- Fe5O8 (C2/m, no. 12), (110) facet, 9.5 Å thin film: r2SCAN+rVV10 WF 5.72 eV
- MnAu3, (0001) film, about 9 Å thick, with Cu for the outermost Au: GGA-PBEsol WF 4.39 eV
- MoCoNi2, (001) slab, approximately 8 Å in thickness, {0001}-oriented in the parent hexagonal frame, platinum in place of the outermost cobalt: HSE06 hybrid DFT WF 5.41 eV
- Nb8Pt (I4/mmm, no. 139), (100) facet, 9.7 Å thin film: GGA-PBEsol WF 3.82 eV
- MgIrZn (I4mm), (110) surface, 8.9 Å film: r2SCAN+SOC WF 4.44 eV
- LaInAl (P-6m2, no. 187), (11-20) facet, 11.9 Å thin film: AM05 WF 3.50 eV
- Cu7Al6 (R-3m, no. 166), (10-11) facet, 12.4 Å thin film: r2SCAN meta-GGA WF 4.55 eV
- BaAg2 (P6/mmm), (11-20) surface, 9.6 Å film: GGA-PBEsol WF 3.03 eV
- ScZrRuGa (P4mm, no. 99), (110) facet, 11.5 Å thin film: rev-vdW-DF2 WF 4.33 eV
- TaPt (Pmma, no. 51), (110) facet, 8.7 Å thin film: HSE06 hybrid DFT WF 4.45 eV
- LaIrAl3, (100) slab, approximately 9 Å thick, with Ge on the outermost Al sites: rMS-RPBEl WF 3.85 eV
- CaTaGe (P4/nmm, no. 129), (101) facet, 14.3 Å thin film: r2SCAN meta-GGA WF 2.40 eV
- Au3In3BiSb2 (P3m1, no. 156), (11-20) facet, 6.9 Å thin film: HSE06 hybrid DFT (remark: doubtful) WF 4.31 eV
- Ti3SiC, (001) slab, ~12 Å thick, indexed on the ordered crystal's axes: BEEF-vdW WF 4.18 eV
- Cu3Al5 (C2/m), (100) surface, 4.6 Å film: GGA-PBEsol WF 4.28 eV
- Hf2PdNi3Al2 (P3m1), (11-20) surface, 8.2 Å film: r2SCAN+rVV10 WF 4.51 eV